formula  space group  case  method  remark  result
O1 S3 W6  Amm2  -  DFT-HSE06  -  density of states within about 0.2 eV of the Fermi level 0.593 states/eV per atom
intermetallic Pd3Ga  Pm-3m  -  DFT-HSE06  -  density of states within about 0.2 eV of the Fermi level 0.544 states/eV per atom; mean Fermi velocity 5.340 10⁵ m/s
Fe  Fm-3m  -  DFT (LDA)  -  density of states within about 0.2 eV of the Fermi level 1.614 states/eV per atom; mean Fermi velocity 3.788 10⁵ m/s; spin polarisation near the Fermi level -5.90 %
Si5Ge3C2  Cm  at 3 GPa  SOGGA  -  density of states within about 0.2 eV of the Fermi level 0.076 states/eV per atom
Zr3S4Te2  P3m1  -  v2-sregTM  -  density of states within about 0.2 eV of the Fermi level 0.244 states/eV per atom
intermetallic BaIrRh2In4  R-3m  -  r2SCAN+SOC  -  density of states within about 0.2 eV of the Fermi level 0.516 states/eV per atom
intermetallic ScHfIrCo  F-43m  -1% biaxial strain in the (110) plane  vdW-DF  -  density of states within about 0.2 eV of the Fermi level 0.629 states/eV per atom; mean Fermi velocity 3.684 10⁵ m/s; spin polarisation near the Fermi level 3.57 %; largest spin moment on one atom 0.823 μB
Ge1 Nd1 Si1  Cmcm  -  DFT-r2SCAN  -  density of states within about 0.2 eV of the Fermi level 0.643 states/eV per atom; spin polarisation near the Fermi level -3.83 %; largest spin moment on one atom 3.167 μB
PdZn2  C2/m  -  DFT-r2SCAN  -  density of states within about 0.2 eV of the Fermi level 0.317 states/eV per atom
VRu4Ge3  I4/mmm  -  BEEF-vdW  -  density of states within about 0.2 eV of the Fermi level 0.525 states/eV per atom; spin polarisation near the Fermi level 72.14 %; largest spin moment on one atom 0.800 μB
Ag8Sn  I4/mmm  -  DFT-PBEsol  doubtful  density of states within about 0.2 eV of the Fermi level 0.234 states/eV per atom
La3In4Ge2 (lanthanum indium germanide)  C2/m  -  OFR2  -  density of states within about 0.2 eV of the Fermi level 0.380 states/eV per atom